First-principles data

| formula | system | functional | remark | log10 of the rate constant in s⁻¹ for passage from the adsorbed state through the TS at 25 °C | log10 of the rate constant in s⁻¹ for passage from the adsorbed state through the TS at 250 °C | log10 of the rate constant in s⁻¹ for passage from the adsorbed state through the TS at 600 °C |
|---|---|---|---|---|---|---|
| a-SiO₂ with a free-OH surface coverage of 1.4 groups/nm² | etch step (*O)3Si(OH) + HF(g) + NH3(g) → (*O)2SiF(OH) + *OH + NH3(g) (HF breaking the Si-O back bond, with NH3 as the proton's relay), surface Si with pre-reaction bonds to O of 1.62, 1.64, 1.64 and 1.66 Å, of which the 1.66 Å one breaks, lateral cell area 1.45 nm² | transition-state theory on HSE06-D3(BJ)//r²SCAN+rVV10 with a ωB97M-V cluster correction | r2SCAN+rVV10 missed its lab check on barriers; a higher saddle may lie on the way; one patch of a glass that a learned potential made; one site of one small amorphous model; the barrier may be largely the molecule's release from another site; the saddle may be that of another motion; the surface is metastable, as it has a lower form | -5.8 | 2.4 | 6.7 |